Relaxed structures from a DFT study of interstitial H near the interface of Hf0.5Zr0.5O2/SiO2 on Si(001)

They can include metastable forms and reference structures, such as a clean host or a free molecule. Learned potentials proposed many of the starting structures, and made any amorphous part.

A periodic cell (H5Hf17O130Si122Zr16, charge -1), relaxed in r2SCAN:
290
Lattice="10.8885 0 0 0 10.8885 0 1.0861 -0.355 38.0228" pbc="T T T"
O 2.844 2.741 0.171
O 8.304 8.129 0.214
Si 4.026 3.864 0.296
Si 9.455 9.278 0.259
Si 1.583 1.74 0.43
Si 1.997 7.054 0.382
Si 4.094 9.399 0.427
Si 7.193 6.979 0.499
Si 7.502 1.807 0.576
Si 9.173 3.587 0.612
Si 0.231 8.154 1.544
Si 2.816 0.06 1.625
Si 8.477 0.028 1.718
Si 5.665 2.789 1.662
Si 3.02 5.471 1.73
Si 5.623 8.202 1.747
Si 8.298 5.393 1.804
Si 0.089 2.772 1.864
Si 4.26 1.387 2.985
Si 9.772 6.804 3.003
Si 1.515 9.537 3.004
Si 7.023 9.582 3.05
Si 1.548 4.167 3.078
Si 4.33 6.814 3.136
Si 9.769 1.303 3.203
Si 6.914 4.113 3.167
Si 5.615 0.033 4.39
Si 2.912 2.746 4.384
Si 8.332 2.713 4.449
Si 0.198 5.498 4.447
Si 2.895 8.197 4.394
Si 8.388 8.174 4.375
Si 5.629 5.475 4.542
Si 0.241 10.842 4.5
Si 1.588 1.38 5.796
Si 6.961 1.371 5.791
Si 4.232 4.09 5.809
Si 9.714 4.1 5.783
Si 7.04 6.845 5.812
Si 1.549 6.854 5.791
Si 9.716 9.506 5.804
Si 4.266 9.551 5.771
Si 8.34 0.004 7.122
Si 5.613 2.737 7.147
Si 11.08 2.734 7.14
Si 2.888 5.478 7.144
Si 5.64 8.197 7.146
Si 2.93 0.024 7.168
Si 8.371 5.456 7.172
Si 11.072 8.165 7.173
Si 4.288 1.388 8.534
Si 9.692 1.368 8.487
Si 1.535 4.122 8.501
Si 6.975 4.089 8.508
Si 4.27 6.816 8.502
Si 9.719 6.814 8.547
Si 1.546 9.536 8.51
Si 7.003 9.555 8.513
Si 11.029 -0.015 9.842
Si 2.922 2.79 9.848
Si 5.667 0.032 9.877
Si 8.32 2.712 9.864
Si 11.068 5.446 9.896
Si 5.621 5.452 9.873
Si 2.923 8.185 9.867
Si 8.34 8.184 9.888
Si 1.527 1.389 11.091
Si 9.652 4.089 11.211
Si 1.552 6.826 11.228
Si 6.961 6.824 11.234
Si 4.324 9.545 11.207
Si 6.998 1.362 11.301
Si 4.284 4.111 11.281
Si 9.676 9.543 11.281
Si 2.934 0.09 12.414
Si 11.02 2.657 12.457
Si 2.929 5.519 12.615
Si 8.306 5.468 12.59
Si 5.65 8.193 12.641
Si 11.076 8.177 12.594
Si 8.297 -0.038 12.715
Si 5.642 2.733 12.666
Si 1.494 4.045 13.724
Si 1.633 9.614 13.759
Si 4.247 1.315 13.943
Si 9.738 1.328 13.96
Si 6.97 4.129 14.035
Si 9.699 6.819 13.951
Si 4.216 6.933 14.047
Si 6.971 9.48 14.179
Si 2.591 2.52 15.078
Si 10.9 5.182 15.09
Si 0.519 0.184 15.185
Si 8.661 2.969 15.219
Si 3.244 8.781 15.236
Si 5.798 5.771 15.314
Si 5.062 10.406 15.257
Si 8.207 7.837 15.493
O 1.532 1.392 15.61
O 9.793 4.086 15.657
O 7.016 6.76 15.771
H 0.803 5.804 16.171
O 3.027 3.336 16.404
O 8.067 2.222 16.535
O 11.167 10.243 16.578
H 5.334 -0.046 16.656
O 5.015 5.426 16.694
O 2.459 8.657 16.697
O 8.874 8.081 16.976
Si 1.249 9.357 17.559
O 6.51 3.714 17.898
Si 2.575 3.379 17.964
O 10.004 5.899 17.993
Si 7.845 2.802 18.053
O 1.08 4.016 18.097
Si 5.268 4.725 18.129
Si 9.759 7.483 18.223
O 11.198 8.227 18.221
O 9.328 3.386 18.398
O 2.647 1.876 18.531
O 3.821 4.176 18.64
Si 10.497 4.492 18.677
O 1.926 10.256 18.715
O 7.37 1.606 19.012
O 5.759 5.735 19.28
Si 2.053 0.768 19.533
O 8.994 7.74 19.652
O 0.571 1.306 19.923
O 6.647 10.132 19.982
O 10.689 4.741 20.244
Si 7.514 0.606 20.263
O 7.915 4.557 20.335
O 9.114 0.296 20.37
Si 6.506 5.264 20.668
O 2.954 0.597 20.856
Si 10.351 1.064 21.052
Si 9.242 8.027 21.243
Hf 6.068 8.833 21.329
O 6.514 6.725 21.431
O 5.475 4.249 21.486
O 10.466 8.966 21.491
O 7.111 1.242 21.684
O 3.362 5.765 21.713
Zr 9.512 4.5 21.792
O 9.956 2.434 21.885
O 4.222 8.243 21.952
O 3.022 3.163 22.141
O 9.408 6.64 22.128
O 7.93 8.666 22.064
Si 4.055 4.391 22.23
O 1.622 7.698 22.155
O 10.972 0.295 22.343
H 7.741 5.009 22.333
Si 3.083 7.185 22.414
O 5.441 10.303 22.604
Hf 3.211 1.076 22.76
O 11.287 4.776 23.129
Zr 0.735 9.247 23.101
Zr 7.598 6.575 23.34
O 2.617 10.007 23.271
Hf 6.627 0.863 23.582
O 1.625 1.861 23.647
O 4.95 1.959 23.613
Hf 10.457 1.589 23.935
O 3.92 4.6 23.897
O 6.478 4.988 24.035
O 8.436 1.962 24.057
Hf 1.874 3.872 24.12
O 8.931 4.806 24.12
O 3.355 7.207 24.093
O 5.88 7.594 24.084
Zr 4.469 9.204 24.148
Zr 10.463 6.035 24.729
O 11.509 7.879 24.68
O 10.689 -0.196 24.788
O 8.753 7.435 24.835
O 6.273 10.155 24.929
O 3.732 0.339 25.111
Zr 7.556 3.608 25.144
Hf 5.057 5.957 25.088
O 11.05 3.07 25.269
O 1.429 5.496 25.445
O 6.602 1.681 25.599
Zr 4.547 2.244 25.753
O 2.711 3.037 25.899
Hf 2.149 7.34 26.049
O 5.594 4.027 26.123
O 3.722 8.77 26.074
O 6.701 6.318 26.444
O 3.752 6.064 26.594
O 8.665 9.76 26.566
O 9.859 6.034 26.665
Zr 6.877 -0.226 26.804
Hf 8.345 7.577 26.818
Hf 10.562 10.473 26.818
O 1.495 0.812 26.948
O 1.285 9.145 26.924
O 8.026 3.77 27.045
Zr 3.063 10.493 26.954
O 9.956 1.498 27.114
Hf 0.954 2.752 27.154
O 4.713 0.942 27.416
O 6.532 8.844 27.642
Zr 6.509 4.945 28.012
O 1.842 6.861 28.092
O 9.968 7.953 28.125
O 7.309 1.149 28.264
O 10.435 3.932 28.268
O 2.276 3.759 28.371
Hf 8.92 2.519 28.487
O 4.899 3.716 28.648
Zr 3.356 5.494 28.568
O 8.073 6.17 28.635
Hf 10.006 5.881 28.802
O 2.805 9.688 28.947
O 10.634 10.362 28.936
O 5.204 6.446 28.95
Zr 0.832 8.534 29.046
Zr 5.617 1.888 29.284
O 0.913 1.886 29.472
O 7.317 3.458 29.513
Hf 5.784 8.369 29.464
O 5.407 10.489 29.745
O 3.73 1.499 29.986
O 11.077 6.956 30.221
Hf 2.366 2.975 30.268
O 9.262 1.868 30.388
O 2.834 5.132 30.456
O 7.389 8.219 30.466
Hf 3.593 10.362 30.602
Zr 10.9 0.496 30.679
O 9.571 4.655 30.825
O 4.43 8.488 31.002
O 0.946 9.373 30.983
O 5.868 2.48 31.362
Zr 7.938 3.245 31.506
O 1.984 0.859 31.712
O 1.071 3.666 31.767
Si 10.599 4.498 32.047
Si 7.722 8.424 32.029
O 3.536 3.396 32.13
O 7.086 4.961 32.168
Hf 11.175 7.867 32.211
O 9.183 7.869 32.303
O 9.901 0.105 32.415
O 2.405 7.228 32.361
O 7.474 9.973 32.409
Si 4.844 2.609 32.616
Zr 2.526 5.187 32.557
O 11.237 5.818 32.716
O 7.825 1.72 32.777
O 3.24 9.851 32.816
O 6.52 7.616 32.867
Si 8.423 0.252 33.039
O 4.269 1.148 33.049
Hf 4.073 7.97 33.041
Si 2.767 0.485 33.101
O 4.744 5.965 33.055
O 9.779 3.605 33.174
Si 6.391 5.964 33.188
O 5.437 3.347 33.952
O 11.212 8.718 34.02
O 1.931 0.785 34.421
O 2.436 5.219 34.532
O 7.198 5.846 34.606
O 8.257 0.062 34.665
Si 9.991 3.449 34.824
O 3.427 7.639 34.92
O 11.514 2.896 35.181
O 9.268 7.475 35.346
O 8.803 2.516 35.368
O 3.485 2.558 35.447
O 9.645 4.92 35.394
Si 10.765 8.151 35.447
Si 1.958 1.964 35.539
Si 5.112 2.818 35.469
Si 2.452 6.482 35.538
O 6.201 1.595 35.626
Si 8.495 6.069 35.566
Si 7.812 1.256 35.654
O 11.834 7.006 35.853
O 5.436 3.823 36.721
O 10.8 9.243 36.691
O 1.861 1.276 37.009
O 2.88 5.903 37.005
O 7.865 6.008 37.068
O 8.144 0.797 37.162
H 5.828 9.618 37.24
H 10.755 3.658 37.312
O 4.095 7.911 37.983

A periodic cell (H5Hf17O130Si122Zr16, charge -1), relaxed in r2SCAN:
290
Lattice="10.8885 0 0 0 10.8885 0 1.0861 -0.355 38.0228" pbc="T T T"
O 2.856 2.746 0.168
O 8.319 8.13 0.222
Si 4.036 3.873 0.284
Si 9.467 9.282 0.261
Si 1.595 1.744 0.424
Si 2.012 7.058 0.375
Si 4.112 9.402 0.412
Si 7.209 6.978 0.501
Si 7.519 1.812 0.563
Si 9.193 3.594 0.599
Si 0.251 8.162 1.538
Si 2.837 0.067 1.612
Si 5.684 2.8 1.647
Si 8.496 0.038 1.713
Si 3.039 5.48 1.724
Si 5.641 8.21 1.74
Si 8.322 5.397 1.8
Si 0.107 2.782 1.857
Si 4.282 1.396 2.97
Si 9.796 6.812 2.995
Si 1.538 9.546 2.994
Si 7.042 9.591 3.041
Si 1.569 4.176 3.069
Si 4.351 6.823 3.128
Si 9.79 1.313 3.195
Si 6.935 4.119 3.157
Si 5.638 0.046 4.379
Si 8.356 2.724 4.44
Si 2.938 2.757 4.37
Si 0.224 5.51 4.439
Si 2.92 8.209 4.384
Si 8.413 8.186 4.363
Si 0.268 -0.033 4.488
Si 5.656 5.486 4.531
Si 1.615 1.392 5.783
Si 6.988 1.382 5.779
Si 4.258 4.101 5.796
Si 9.741 4.112 5.771
Si 1.577 6.867 5.78
Si 7.067 6.857 5.8
Si 9.743 9.519 5.79
Si 4.293 9.564 5.759
Si 8.371 0.018 7.109
Si 0.223 2.749 7.127
Si 5.643 2.751 7.133
Si 2.92 5.494 7.13
Si 5.67 8.212 7.132
Si 2.96 0.04 7.155
Si 8.401 5.472 7.159
Si 0.213 8.182 7.159
Si 4.322 1.401 8.519
Si 9.724 1.385 8.472
Si 1.569 4.139 8.485
Si 7.004 4.106 8.492
Si 4.302 6.832 8.489
Si 9.752 6.831 8.533
Si 1.577 9.552 8.495
Si 7.037 9.569 8.498
Si 11.063 0.003 9.825
Si 8.352 2.732 9.846
Si 2.963 2.81 9.829
Si 5.703 0.047 9.863
Si 5.657 5.471 9.859
Si 11.106 5.467 9.879
Si 2.958 8.205 9.853
Si 8.374 8.201 9.874
Si 1.569 1.408 11.064
Si 9.686 4.115 11.187
Si 1.592 6.846 11.213
Si 6.997 6.842 11.222
Si 4.365 9.559 11.195
Si 7.032 1.383 11.282
Si 4.324 4.129 11.269
Si 9.711 9.562 11.263
Si 2.982 0.119 12.389
Si 11.061 2.684 12.417
Si 2.972 5.54 12.6
Si 8.35 5.493 12.577
Si 5.688 8.203 12.636
Si 11.115 8.2 12.574
Si 8.332 -0.014 12.693
Si 5.685 2.755 12.655
Si 1.525 4.07 13.693
Si 1.682 9.639 13.723
Si 4.283 1.342 13.932
Si 9.788 1.357 13.914
Si 9.739 6.851 13.94
Si 7.021 4.148 14.024
Si 4.262 6.934 14.052
Si 7.006 9.51 14.16
Si 0.562 0.213 15.135
Si 2.619 2.554 15.053
Si 10.948 5.215 15.072
Si 8.734 2.997 15.185
Si 3.282 8.796 15.203
Si 5.095 10.428 15.241
Si 5.857 5.778 15.325
Si 8.245 7.879 15.477
O 1.57 1.417 15.594
O 9.852 4.114 15.661
O 7.064 6.791 15.751
H 0.854 5.84 16.149
O 3.039 3.415 16.361
O 8.177 2.222 16.503
O 11.175 10.246 16.506
H 5.366 -0.032 16.642
O 5.144 5.405 16.733
O 2.477 8.663 16.651
O 8.893 8.133 16.966
Si 1.265 9.376 17.494
Si 2.578 3.438 17.919
O 6.473 3.534 17.922
Si 7.878 2.728 18.019
O 1.065 4.048 18.043
O 10.007 5.947 17.979
Si 5.329 4.654 18.152
Si 9.779 7.535 18.209
O 11.227 8.255 18.187
O 2.628 1.926 18.447
O 9.237 3.505 18.478
O 3.826 4.222 18.622
Si 10.5 4.539 18.647
O 1.928 10.304 18.623
O 7.536 1.479 18.944
O 5.955 5.59 19.305
Si 2.049 0.808 19.445
O 9.047 7.797 19.648
O 11.455 1.335 19.873
O 6.705 10.098 19.979
O 10.744 4.78 20.21
Si 7.575 0.56 20.27
O 9.171 0.272 20.5
O 2.983 0.621 20.73
Si 6.401 5.239 20.836
Si 10.436 1.067 21.087
O 7.856 4.586 21.064
Si 9.234 8.052 21.253
Hf 6.007 8.859 21.345
O 5.3 4.199 21.455
O 6.4 6.717 21.511
O 7.093 1.279 21.614
O 10.406 9.023 21.614
O 3.277 5.8 21.68
O 4.148 8.267 21.81
O 10.051 2.434 21.937
Zr 9.744 4.506 21.855
O 2.842 3.19 22.093
O 9.378 6.644 22.095
O 7.896 8.629 22.058
Si 3.889 4.396 22.195
O 1.579 7.716 22.188
O 11.204 0.348 22.33
Si 3.061 7.231 22.391
O 5.469 10.293 22.604
Hf 3.05 1.093 22.653
O 11.334 4.823 23.185
Zr 0.745 9.252 23.167
O 2.643 10.033 23.29
Zr 7.606 6.739 23.371
Hf 6.606 1.01 23.524
H 6.562 2.899 23.456
O 4.672 1.77 23.636
O 1.653 1.886 23.806
O 6.481 5.152 23.845
O 3.857 4.602 23.857
O 8.883 4.879 23.93
Hf 10.5 1.554 24.011
O 3.385 7.242 24.063
O 5.9 7.7 24.088
O 8.525 1.819 24.157
Hf 1.885 3.87 24.246
Zr 4.473 9.314 24.229
O 11.512 7.842 24.73
Zr 10.444 6.033 24.794
O 10.744 10.627 24.793
O 8.766 7.48 24.859
O 6.25 10.22 24.932
Zr 7.494 3.617 24.952
Hf 5.042 5.983 25.011
O 3.713 0.23 25.299
O 11.012 3.094 25.323
O 1.402 5.487 25.529
O 6.553 1.693 25.624
Zr 4.529 2.178 25.772
O 5.581 4.057 25.917
O 2.707 3.046 25.991
Hf 2.171 7.323 26.093
O 3.738 8.715 26.148
O 6.69 6.328 26.373
O 3.766 6.014 26.564
O 8.677 9.745 26.567
O 9.789 5.986 26.672
Zr 6.891 -0.214 26.776
Hf 10.573 10.447 26.848
Hf 8.31 7.593 26.858
O 1.492 0.783 26.995
O 7.951 3.701 26.973
O 1.286 9.109 26.979
O 9.954 1.463 27.124
Zr 3.057 10.438 27.064
Hf 0.94 2.721 27.218
O 4.724 0.92 27.472
O 6.562 8.83 27.646
Zr 6.503 4.901 27.878
O 1.89 6.853 28.13
O 9.956 7.9 28.142
O 7.3 1.112 28.281
O 10.39 3.916 28.28
Hf 8.86 2.512 28.433
O 2.231 3.753 28.433
O 4.898 3.665 28.475
Zr 3.374 5.459 28.564
O 8.016 6.156 28.603
Hf 9.944 5.846 28.834
O 5.199 6.42 28.925
O 10.607 10.322 28.944
Zr 11.703 8.493 29.09
O 2.767 9.642 29.057
Zr 5.603 1.879 29.248
O 0.899 1.856 29.474
O 7.274 3.454 29.486
Hf 5.791 8.322 29.458
O 5.417 10.452 29.743
O 3.729 1.485 29.997
O 11.062 6.901 30.237
Hf 2.347 2.936 30.301
O 9.232 1.874 30.359
O 2.931 5.073 30.481
O 7.387 8.17 30.479
Hf 3.644 10.349 30.643
Zr 10.857 0.482 30.675
O 9.524 4.666 30.83
O 4.464 8.461 31.026
O 11.726 9.346 31.014
O 5.815 2.516 31.34
Zr 7.896 3.233 31.473
O 1.959 0.839 31.716
O 1.031 3.68 31.735
Si 10.557 4.495 32.047
Si 7.697 8.401 32.042
O 3.462 3.335 32.207
O 7.08 4.95 32.181
Hf 11.14 7.842 32.238
O 9.153 7.845 32.341
O 9.864 0.126 32.42
O 2.386 7.205 32.353
O 7.449 9.955 32.4
Si 4.816 2.583 32.618
Zr 2.494 5.166 32.554
O 11.203 5.796 32.744
O 7.761 1.708 32.751
O 3.214 9.821 32.816
O 6.499 7.599 32.89
Si 8.379 0.251 33.027
O 4.271 1.096 33.02
Hf 4.061 7.938 33.039
Si 2.75 0.46 33.099
O 4.732 5.937 33.074
O 9.758 3.578 33.166
Si 6.378 5.945 33.203
O 5.431 3.315 33.948
O 11.206 8.709 34.035
O 1.933 0.767 34.428
O 2.422 5.207 34.535
O 7.188 5.831 34.622
O 8.217 0.058 34.654
Si 9.977 3.433 34.813
O 3.412 7.629 34.924
O 11.501 2.876 35.174
O 8.787 2.505 35.364
O 3.477 2.55 35.447
O 9.639 4.903 35.389
O 9.265 7.463 35.361
Si 1.951 1.955 35.535
Si 5.102 2.811 35.47
Si 2.444 6.469 35.539
Si 10.761 8.139 35.459
Si 8.492 6.055 35.569
Si 7.796 1.247 35.655
O 6.186 1.588 35.654
O 11.827 6.994 35.871
O 5.43 3.833 36.709
O 10.802 9.243 36.693
O 1.861 1.277 37.012
O 2.883 5.896 37.007
O 7.876 5.995 37.079
O 8.153 0.786 37.16
H 5.846 9.617 37.225
H 10.778 3.673 37.304
O 4.113 7.911 37.972

A periodic cell (H5Hf17O130Si122Zr16, charge -1), relaxed in r2SCAN:
290
Lattice="10.8885 0 0 0 10.8885 0 1.0861 -0.355 38.0228" pbc="T T T"
O 2.857 2.742 0.161
O 8.32 8.126 0.218
Si 4.034 3.87 0.284
Si 9.464 9.282 0.262
Si 1.593 1.744 0.417
Si 2.009 7.059 0.375
Si 4.112 9.401 0.42
Si 7.205 6.979 0.5
Si 7.513 1.81 0.567
Si 9.188 3.59 0.604
Si 0.247 8.159 1.539
Si 2.832 0.064 1.613
Si 8.489 0.033 1.715
Si 5.679 2.796 1.652
Si 3.033 5.475 1.722
Si 5.639 8.206 1.746
Si 8.315 5.394 1.8
Si 0.105 2.775 1.857
Si 4.278 1.39 2.975
Si 9.792 6.805 2.997
Si 1.536 9.54 2.996
Si 7.041 9.584 3.047
Si 1.567 4.168 3.072
Si 4.348 6.814 3.13
Si 9.788 1.304 3.196
Si 6.932 4.113 3.16
Si 5.634 0.036 4.383
Si 2.934 2.747 4.377
Si 8.354 2.714 4.442
Si 0.22 5.499 4.441
Si 2.917 8.198 4.385
Si 8.41 8.176 4.369
Si 5.651 5.476 4.536
Si 0.263 10.844 4.492
Si 1.612 1.379 5.789
Si 6.986 1.37 5.783
Si 4.257 4.089 5.804
Si 9.739 4.099 5.776
Si 7.064 6.845 5.806
Si 1.575 6.854 5.783
Si 4.29 9.55 5.763
Si 9.742 9.506 5.796
Si 8.368 0.004 7.115
Si 0.218 2.734 7.133
Si 5.643 2.736 7.141
Si 2.915 5.479 7.136
Si 5.665 8.198 7.139
Si 2.956 0.023 7.16
Si 8.398 5.456 7.165
Si 0.212 8.166 7.165
Si 4.32 1.382 8.524
Si 9.72 1.369 8.481
Si 1.567 4.12 8.492
Si 7.006 4.087 8.502
Si 4.299 6.814 8.497
Si 9.753 6.811 8.538
Si 1.575 9.534 8.503
Si 7.034 9.552 8.504
Si 11.06 -0.014 9.834
Si 2.962 2.789 9.835
Si 5.702 0.029 9.87
Si 8.352 2.714 9.863
Si 5.654 5.448 9.866
Si 11.101 5.442 9.89
Si 2.953 8.183 9.863
Si 8.373 8.179 9.875
Si 1.567 1.391 11.073
Si 9.687 4.09 11.214
Si 1.588 6.816 11.223
Si 7.002 6.814 11.223
Si 4.365 9.536 11.198
Si 7.026 1.365 11.297
Si 4.326 4.1 11.277
Si 9.705 9.539 11.266
Si 2.982 0.099 12.39
Si 11.07 2.661 12.446
Si 2.972 5.504 12.607
Si 8.338 5.465 12.599
Si 5.694 8.174 12.629
Si 11.101 8.168 12.575
Si 8.326 -0.038 12.699
Si 5.682 2.734 12.682
Si 1.537 4.046 13.733
Si 1.681 9.603 13.702
Si 4.275 1.314 13.948
Si 9.784 1.322 13.927
Si 9.723 6.83 13.956
Si 4.283 6.89 14.038
Si 7.017 4.125 14.068
Si 6.994 9.482 14.16
Si 0.56 0.156 15.128
Si 2.614 2.508 15.095
Si 10.946 5.204 15.084
Si 8.745 2.967 15.21
Si 3.282 8.73 15.162
Si 5.078 10.384 15.243
Si 5.847 5.758 15.379
Si 8.225 7.869 15.491
O 1.552 1.367 15.586
O 9.863 4.089 15.672
O 7.051 6.778 15.811
H 0.853 5.852 16.147
O 8.211 2.191 16.536
O 3.021 3.278 16.46
O 11.211 10.179 16.497
H 5.347 -0.09 16.649
O 2.455 8.507 16.581
O 5.088 5.404 16.777
O 8.892 8.194 16.961
Si 1.324 9.304 17.455
O 6.45 3.52 17.861
O 9.935 5.981 17.906
Si 7.859 2.725 18.032
Si 2.484 3.399 17.992
O 1.016 4.127 18.009
Si 5.287 4.601 18.174
Si 9.781 7.568 18.187
O 11.25 8.25 18.211
O 9.188 3.55 18.508
O 2.144 10.225 18.487
O 2.28 1.952 18.632
Si 10.448 4.6 18.625
O 3.797 4.126 18.668
O 7.46 1.505 18.971
O 5.945 5.502 19.345
Si 1.945 0.62 19.474
O 9.086 7.826 19.648
O 11.271 0.605 19.906
O 6.428 10.08 19.883
O 8.97 -0.154 20.201
Si 7.465 0.432 20.174
O 10.729 4.939 20.156
O 2.961 0.555 20.723
Si 6.411 5.217 20.883
Si 10.328 0.061 21.143
O 7.888 4.671 21.206
Si 9.208 8.162 21.23
Hf 5.915 8.813 21.288
O 5.303 4.179 21.509
O 6.37 6.713 21.53
O 7.11 1.129 21.586
O 10.394 9.26 21.552
O 3.216 5.747 21.728
O 4.075 8.2 21.689
Zr 9.876 4.595 21.881
O 7.852 8.689 21.991
O 2.822 3.15 22.121
O 9.476 6.839 22.147
O 10.392 2.754 22.153
Si 3.876 4.355 22.223
O 1.531 7.749 22.194
O 0.726 0.295 22.315
H 9.401 0.535 22.301
Si 3.012 7.209 22.381
Hf 2.943 1.054 22.625
O 5.441 10.203 22.624
O 11.436 5.096 23.218
Zr 7.64 6.699 23.34
Zr 0.853 9.279 23.287
O 2.734 9.952 23.405
Hf 6.581 0.87 23.485
O 4.785 1.809 23.53
Hf 10.465 1.594 23.744
O 1.665 1.868 23.911
O 3.864 4.545 23.889
O 6.519 5.052 23.856
O 8.4 2.033 23.992
O 8.922 4.98 23.953
O 3.388 7.235 24.05
O 5.909 7.63 24.095
Hf 1.814 3.884 24.228
Zr 4.53 9.256 24.3
O 10.688 10.626 24.725
Zr 10.464 6.098 24.831
O 11.553 7.88 24.806
O 8.746 7.529 24.852
O 6.363 10.182 24.898
Zr 7.576 3.638 25.041
Hf 5.062 5.928 25.007
O 10.953 3.161 25.245
O 3.823 0.255 25.285
O 6.553 1.722 25.505
O 1.397 5.496 25.625
Zr 4.511 2.233 25.674
O 2.707 3.102 25.974
O 5.616 4.046 25.971
Hf 2.206 7.332 26.134
O 3.765 8.754 26.194
O 6.709 6.332 26.369
O 3.807 6.037 26.569
O 8.687 9.808 26.594
O 9.758 6.035 26.702
Zr 6.905 -0.18 26.78
Hf 8.312 7.634 26.847
Hf 10.601 10.527 26.771
O 1.508 0.854 26.938
O 8.009 3.771 26.971
O 1.307 9.178 26.97
O 9.966 1.532 27.105
Hf 0.919 2.801 27.139
Zr 3.067 10.512 27.062
O 4.716 1.048 27.445
O 6.554 8.874 27.621
Zr 6.502 4.969 27.921
O 1.93 6.922 28.149
O 9.952 7.939 28.145
O 7.304 1.19 28.226
O 10.398 3.969 28.276
O 2.218 3.788 28.413
Hf 8.901 2.549 28.46
O 4.893 3.764 28.544
Zr 3.379 5.481 28.577
O 8 6.215 28.633
Hf 9.932 5.895 28.846
O 5.208 6.473 28.924
O 10.612 10.375 28.907
O 2.761 9.734 29.047
Zr 11.69 8.554 29.069
Zr 5.597 1.945 29.221
Hf 5.792 8.376 29.448
O 0.873 1.895 29.473
O 7.29 3.496 29.469
O 5.419 10.506 29.697
O 3.732 1.538 29.982
O 11.064 6.944 30.228
Hf 2.328 2.969 30.28
O 9.215 1.894 30.366
O 2.907 5.111 30.476
O 7.387 8.232 30.468
Hf 3.657 10.408 30.633
Zr 10.858 0.502 30.659
O 9.523 4.691 30.83
O 4.47 8.518 31.012
O 11.712 9.383 30.999
O 5.821 2.548 31.33
Zr 7.89 3.261 31.479
O 1.961 0.867 31.697
O 1.029 3.707 31.738
Si 10.555 4.522 32.048
Si 7.695 8.44 32.036
O 3.464 3.371 32.187
O 7.075 4.982 32.172
Hf 11.137 7.873 32.226
O 2.385 7.236 32.34
O 9.15 7.876 32.328
O 9.863 0.155 32.41
O 7.444 9.99 32.401
Si 4.814 2.615 32.603
Zr 2.491 5.193 32.551
O 11.2 5.827 32.738
O 7.762 1.74 32.758
O 3.205 9.851 32.806
O 6.496 7.631 32.874
Si 8.383 0.282 33.025
O 4.267 1.123 32.991
Hf 4.053 7.971 33.03
Si 2.743 0.49 33.084
O 4.729 5.971 33.062
O 9.754 3.606 33.167
Si 6.375 5.978 33.194
O 5.425 3.336 33.94
O 11.2 8.731 34.029
O 1.926 0.798 34.412
O 2.422 5.231 34.528
O 7.185 5.861 34.612
O 8.229 0.082 34.652
Si 9.975 3.456 34.815
O 3.41 7.653 34.914
O 11.499 2.901 35.173
O 8.786 2.528 35.367
O 3.476 2.568 35.439
O 9.635 4.927 35.388
O 9.261 7.484 35.356
Si 1.948 1.976 35.53
Si 5.101 2.827 35.463
Si 2.444 6.492 35.534
Si 10.758 8.159 35.455
O 6.186 1.603 35.639
Si 8.486 6.078 35.566
Si 7.797 1.267 35.654
O 11.827 7.014 35.862
O 5.429 3.839 36.708
O 10.799 9.255 36.695
O 1.86 1.287 37.002
O 2.882 5.911 36.998
O 7.867 6.01 37.073
O 8.147 0.799 37.157
H 5.85 9.615 37.234
H 10.77 3.666 37.306
O 4.115 7.91 37.977
